{"compound": "CsGeRbS2Se", "space_group": "C2/m", "method": "r2SCAN+rVV10 shifted to the HSE06 gap", "direct absorption edge (α = 1 μm⁻¹) [eV]": 3.47, "calculated E_onset − E_g [eV]": 0.40, "direct absorption edge (α = 10 μm⁻¹) [eV]": 4.01, "direct optical absorption coefficient α at λ = 589 nm [per μm]": 0.00, "ideal solar cell efficiency η (thickness L = 0.5 μm, direct absorption) [%]": 1.3}
{"compound": "GaO5SbSr", "space_group": "C2/c", "method": "HSE06 hybrid DFT", "calculated smallest direct gap [eV]": 4.14, "calculated band gap in the presence of spin-orbit coupling [eV]": 4.13, "calculated minimum vertical band gap in the presence of SOC [eV]": 4.15}
{"compound": "Br4MnRb2", "space_group": "I4/mmm", "method": "r2SCAN+U+rVV10", "average atomic basin volume of rubidium from Bader analysis [Å^3]": 29.6, "average atomic basin volume of manganese from Bader analysis [Å^3]": 11.9, "average atomic basin volume of bromine from Bader analysis [Å^3]": 39.8}
{"compound": "Ba2O6Rb3Ru", "space_group": "C2/m", "method": "r2SCAN meta-GGA", "net spin moment [μB/atom]": 0.00}